Calculated properties

interstitial O near the interface of SiO2 on Si(110) (1.2 Å into the Si from interface 2, bonded to 2 Si at charge 0, bonded to 2 Si at charge -2) was studied in HSE06 (remark: one site in one model; its rebonding leaves an atom further out short of a bond; a charge may be bound only by the small cell; this method missed its lab check), where its isotropic hyperfine coupling constant A_iso of the 29Si nucleus with the most spin density, charge state -1 equals -259.5 MHz. Within r2SCAN+rVV10//rev-vdW-DF2, HCHO adsorbed on Ru(0001) precovered with 2.5 acac per nm² (1.59 nm² cell, acac: acetylacetonate) (remark: the same calculation in rev-vdW-DF2 missed its lab check on clean surfaces; the clean surface's cell may differ in width) is found to have a change in adsorbate binding energy from the clean surface (positive = weakened, negative = strengthened) of 0.10 eV. Within harmonic transition-state theory on optB88-vdW//rev-vdW-DF2, the reaction CoCl2* → CoCl* + Cl* on Al/Co-terminated CoAl(110) precovered with 5.5 C2H5 per nm² (0.91 nm² cell) (remark: the same calculation in rev-vdW-DF2 missed its lab check on clean surfaces' barriers; the program warned about an electronic state; the layer rearranges into a higher form than its reference, and a lower one may exist; the saddle has no imaginary mode on a rigid slab; the search may have missed a lower arrangement of the layer) is found to have a log10(k_rev/s⁻¹) at 300 °C, per site at unit coverages of 3.6. thermal NiCp(NO)/O2/H2 ALD of Ni on Ni(111) (doses: 10 Pa for 2 s then 100 Pa for 10 s then 100 Pa for 10 s, with 5 s purges) was studied in a mean-field microkinetic model on RPBE//rev-vdW-DF2 (worse than guessing on published processes) (remark: this model missed its lab check; the model has no sink for the precursor's carbon, so any that stays limits growth), where its onset temperature of the ALD window in a scan from 50 to 400 °C equals 225 °C. Ir_4/SiO2(101) (α-cristobalite, 2.4 OSiMe3 nm⁻², 2.4 OH nm⁻²) (before reaction with the surface) was studied in PBEsol (remark: the same calculation in r2SCAN+rVV10 missed its lab check; may include a change of the surface itself; an atom lies within the surface; another search's cluster is lower in this method; rests on an intact structure that is metastable against reacting with the surface; the flat form isn't level), where its relative energy of the upright or heaped isomer with respect to the flat-lying isomer equals 0.56 eV. Ni replacing Zn in ordered Mg0.5Zn0.5Se [No. 115] (alloy with ordered site occupancies) was studied in DD-RSH-CAM (remark: this method missed its lab check), where its only stable charge state equals 0.00 e. interstitial hydrogen near the interface between HfO2 and Ge(001) (0.2 Å into the Ge from interface 1, the upper (001) face of Ge against HfO2, bonded to 1 O at charge +1, bonded to 1 O at charge -1, Fermi level at the VBM of Ge, against H2 molecules) was studied in r2SCAN (remark: one site in one model; its rebonding leaves an atom further out short of a bond; not checked against measurements), where its formation energy of the 0 charge state equals 1.03 eV. An O atom (neighbours Ga at 1.86 Å (which has 4 O), Zn at 2.05 Å (5 O), Ga at 2.06 Å (3 O), In at 2.36 Å (5 O); 2.63 Å from the defect) at an O vacancy (charge 0; the missing O was bonded to 2 In, 1 Ga and 1 Zn; nearest metals Ga at 1.5 Å, Zn at 2.2 Å, In at 2.3 Å, In at 2.8 Å and Ga at 3.3 Å) in amorphous InGaZnO4 (cooled at 270 K/ps) (1 eV broadening, energy scale calibrated to ZnO's measured peak) was studied in LAK with a full core hole on r2SCAN geometries (remark: such values missed their lab check; a learned potential made the glass), where its leading-edge position of the O K-edge XAS at σ_abs = 0.25 Mb equals 531.70 eV, its O K-edge XAS centroid (528–548 eV) equals 538.32 eV, its energy of the 1st of 2 peaks in the oxygen K-edge X-ray absorption spectrum equals 536.0 eV and its absorption peak position E_peak at the O K edge (peak 2 of 2) equals 540.7 eV. Within RPBE//r2SCAN+rVV10, initially bare GaN(10-10), after replacing 4.1 N per nm² by 3 Br each (0.99 nm² surface cell) (remark: a rebuilt layer, which a real surface needn't reach) is found to have an E_vac(modified) − E_vac(unmodified), each relative to the potential deep in the slab of 1.18 eV. Within RPBE, a single Os adatom on the W(110) surface (remark: the same calculation in r2SCAN+rVV10 missed its lab check on barriers) is found to have a lowest hopping diffusion barrier of 0.969 eV. the elementary step CH2CNCCH2* → CH2CNCCH* + H* at the Co/Si-terminated (110) surface of CoSi2 was studied in harmonic transition-state theory on optB88-vdW//rev-vdW-DF2 (remark: the same calculation in rev-vdW-DF2 missed its lab check on barriers), where its 200 °C forward rate constant, log10(k/s⁻¹) equals 3.6, its 300 °C forward rate constant, log10(k/s⁻¹) equals 5.2, its 400 °C forward rate constant, log10(k/s⁻¹) equals 6.4 and its log10(k_rev/s⁻¹) at 300 °C, per site at unit coverages equals 9.5. an O vacancy with added H near the interface of amorphous Al2O3 on β-Ga2O3(-201) (z = 0.7 Å into amorphous Al2O3, with z = 0 at interface 2) was studied in r2SCAN (remark: one site in one model; a lower structure may be missing; the passivant doesn't stay bonded at the defect; binding against interstitial H probably comes from the glass's unlike sites, not an attraction; its depth differs with its charge; not checked against measurements), where its binding energy (positive if bound) relative to interstitial H 4.3 Å into the β-Ga2O3 (Fermi level at mid-gap of β-Ga2O3) equals 1.10 eV. Zn replacing In in cubic In2O3 (6-coordinate In site, mean In–O bond length 2.19 Å, spin-only moments 1 μB (charge 0) and 0 μB (charge -1), charge 0 in a higher-lying local minimum) was studied in DD-r2SCAN + one-dimensional multiphonon theory with HSE06 coupling (remark: the same atoms are lower as another defect; other routes probably dominate; such values missed their lab check badly, and real capture can be far faster), where its direct multiphonon electron capture cross-section at 300 K, charge state 0 equals 9.8e-21 cm². The reaction SbH3(g) → SbH2* + H* (dissociative adsorption; SbH2 goes to the In atom and H to the As atom) at two bonded surface atoms (bare In and bare As) on clean InAs(110) surface (1.57 nm² surface cell) was studied in rev-vdW-DF2//r2SCAN+rVV10 (remark: not checked against measurements), where its adsorption energy before reaction (negative if bound) equals -0.47 eV, its energy of reaction, from isolated reactants to product equals -0.48 eV and its reaction energy relative to the separated reactants, product at the best site found equals -0.79 eV. missing oxygen atom in amorphous In-Sn-Zn oxide with In, Sn and Zn in the atomic ratio 3:1:2 was studied in HSE06 (relaxed in HSE06) (remark: a learned potential made the glass; not checked against measurements; the RPA puts such levels lower in energy; some of its traps are shallow in r2SCAN, and may ionise in a larger cell; leaves out sites that trap nothing; at some sites another trap is over 1 eV lower), where its standard deviation of the ε(+2/0) transition level across defect sites equals 0.25 eV and its SD of the (+2/0) CTL over sites, with any downhill hop taken in both charge states equals 0.28 eV. interstitial N near the interface of SiO2 on Si3N4 (1.2 Å into the amorphous SiO2 from interface 1, bonded to 1 N at charge +3, bonded to 3 Si at charge -3) was studied in HSE06 (remark: one site in one model; one charge is only metastable; its rebonding leaves an atom further out short of a bond; not converged with the cell's size; this method missed its lab check; includes rebonding), where its energy of the vertical +3 → +2 charge transition level measured from the valence band edge of amorphous Si3N4 equals 2.07 eV, its E(q = +2, geometry of q = +3) − E(q = +2, relaxed geometry) equals 3.02 eV and its offset ΔQ of the potential energy minima in the configuration coordinate diagram, +3/+2 equals 4.1 amu^½ Å.